[r²SCAN+U+rVV10] NaNi2CoO6 (space group #12): net magnetization = 0.0 Bohr magnetons per atom
[r²SCAN+rVV10] Ge3Si5(10-10) surface (space group #164): work function Φ = 4.8 eV
[r²SCAN] TiPtGa (space group P63/mmc): formation enthalpy = -0.9 eV per atom
[r²SCAN] HfZrBeGe3Se (space group #129): calculated density = 8.01 g/cm^3, decomposition energy ΔEd (compound minus competing phases) = 43 meV per atom, atomisation energy per atom = 5.00 eV per atom, N(EF) = 0.12 per eV per atom
[r²SCAN] Rb2CaCdF6 (space group #26): ion-clamped dielectric constant (r²SCAN) = 2.19
[r²SCAN] Sr4AgO4(O2) (space group #15): formation enthalpy = -2.2 eV per atom
[r²SCAN] Sr2HfO4 (space group #138): formation enthalpy = -3.4 eV per atom
[derived from HSE06, and from the study of doping limits (r²SCAN, against HSE06's band edges)] Zn4PSeSCl (space group #7): Fermi energy range ΔEF between the two doping limits = 0.50 eV
[r²SCAN+rVV10] CsLa3SnTe3(11-3) surface (space group #10): surface formation energy = 0.5 J/m2
[r²SCAN] Ti3O (space group #149): modulus of rigidity (G) = 75 GPa, E = 195 GPa
[r²SCAN] Y3Ni4 (space group #63): calculated electronic band gap = 0.0 eV
[r²SCAN] Sc2Nb3Si4 (space group P41212): bulk modulus B0 = 156 GPa
[HSE] monoclinic nickel diphosphide: calculated electronic band gap = 1.1 eV [lab value: optical gap = 0.73 eV (298 K)]
[GGA-PBEsol] Sc8Ag4Ga3Sn (space group Pm-3m): calculated electronic band gap = 0.0 eV
[HSE] LiSm2CuO2Se2 (space group #115) (remark: 4f levels left out): calculated electronic band gap = 3.0 eV
[r²SCAN] Ba2Y3Ge4 (space group #62): largest atom-resolved magnetic moment = 0.12 μB, μ_0M_s = 0.04 T, magnitude of the spin polarization at the Fermi level = 39 %
[HSE] NaBa5(BO3)3Te (space group #108): calculated electronic band gap = 2.3 eV
[r²SCAN] BeThN2 (space group #62): net magnetization = 0.0 Bohr magnetons per atom
[r²SCAN] Li5TlO4 (space group #59): calculated density = 4.58 g/cm^3, decomposition energy ΔEd (compound minus competing phases) = 85 meV per atom, atomisation energy per atom = 3.77 eV per atom
[r²SCAN+U] Mn8Sb16O33 (space group #1): volume = 16 Å³/atom
[RPBE] Mg9Ni7Sn8(110) surface (space group #216): RPBE ΔE_ads(*H) = -0.42 eV
[r²SCAN] ZnBe2S3(010) surface (space group #36): surface formation energy = 0.6 J/m2
[GGA-PBEsol] RhAu2Hg2Cd3 (space group #12): calculated density = 12.88 g/cm^3, N(EF) = 0.41 per eV per atom
[r²SCAN+rVV10] Na4TeO5(010) surface (space group #2): surface formation energy = 0.8 J/m2
[HSE] PbAlSbO6 (space group P312): calculated minimum direct band gap = 3.33 eV, calculated electronic band gap Eg with SOC included = 3.18 eV
[r²SCAN] Fe4Co3Ru (space group R-3m): formation enthalpy = -0.1 eV per atom
[r²SCANh] Zn15PtSn8O32 (space group #12): calculated electronic band gap = 1.2 eV
[r²SCAN+U] MoBO3 (space group #167): volume = 10 Å³/atom
[DD-RSH-CAM with spin-orbit coupling] Rb4Sr2ZrNbO7N (space group #7): calculated electronic band gap = 5.5 eV
[r²SCAN+rVV10] CsCuZnHfS4 (space group #40): modulus of rigidity (G) = 11 GPa, E = 27 GPa
[r²SCAN+rVV10] Ca3CdSe4 (space group I4/mmm), (100) surface: surface formation energy = 0.5 J/m2
[r²SCAN+rVV10] Sr2Bi2W3SiO16 (space group #81): formation enthalpy = -2.5 eV per atom